Calculated properties

formula, space group, system, functional, density of electronic states g(E) within roughly 0.2 eV on either side of the Fermi level [states/eV per atom]
Mg3Au, -, "film, in (0001) orientation,, around 13 angstroms thick, outermost magnesium swapped out for indium", PBEsol, 0.515
tetragonal AlCu (110) surface, P4/mmm, slab thickness = 11.8 Å, PBE, 0.340